Compound  Symmetry  Theory  Theoretical smallest valence-to-conduction band separation at the same k-point [eV]  Bandgap calculated with spin–orbit coupling (SOC) [eV]
TlNiF6  P-1, No. 2  hybrid DFT (HSE06)  3.09  2.77